Calculated properties

At the r2SCAN meta-GGA level, K2Ga2As2O7 (Imm2) shows a formation enthalpy of -1.8 eV/atom.